DFT results

Q: What does PBE give for TiW (Pm-3m) (+1.2% uniaxial strain along [111])?
A: The frequency of the lowest Γ-point optical mode (negative values denote imaginary frequencies) is 234.9 cm-1.

Q: What does r2SCAN+D3(BJ)-ATM give for beta-InSe?
A: The frequency of the lowest Γ-point optical mode (negative values denote imaginary frequencies) is 16.15 cm-1.

Task: estimate the LDA result for cubic La2FeMnO6 (Fm-3m, no. 225).
Answer: frequency of the lowest Γ-point optical mode (negative values denote imaginary frequencies) -125.0 cm-1

Q: What does PET-MAD-S 1.6 (machine-learned potential) give for pyrite-type PdSb2?
A: The frequency of the lowest Γ-point optical mode (negative values denote imaginary frequencies) is 54.99 cm-1.

Task: estimate the r2SCAN result for rutile GeO2 (P42/mnm, no. 136) (pressurized to 5 GPa).
Answer: frequency of the lowest Γ-point optical mode (negative values denote imaginary frequencies) 158.2 cm-1

Task: estimate the GFN1-xTB (tight binding) result for Ga5InAs6 (P3m1).
Answer: frequency of the lowest Γ-point optical mode (negative values denote imaginary frequencies) 22.00 cm-1

Q: What does PBE give for orthorhombic MgZnSSe (Pmm2, no. 25) (-1% uniaxial deformation along [001])?
A: The frequency of the lowest Γ-point optical mode (negative values denote imaginary frequencies) is 82.56 cm-1 and the orientationally averaged electronic relative permittivity εr,∞ is 5.358.

Q: What does PBEsol give for tetragonal PbZrO3 (P4mm, no. 99)?
A: The frequency of the lowest Γ-point optical mode (negative values denote imaginary frequencies) is -57.10 cm-1 and the orientationally averaged electronic relative permittivity εr,∞ is 6.199.
When PbZrO3 (Pbam) is measured, the electronic permittivity is 4.8.